When double perovskite LiNd₂O₆Os (for T = 300 K) is calculated with r²SCAN, the phonon thermal conductivity is 3.7 W/m-K, the κ_lat without phonon-isotope scattering is 3.7 W/m-K, the lattice contribution to the thermal conductivity with 100 nm grains is 2.6 W/m-K, the phonon thermal diffusivity is 1.4 mm²/s, the isochoric heat capacity Cv is 2.70 MJ/(m³ K) and the heat-capacity-weighted anharmonic phonon linewidth as a percentage of frequency is 3.1.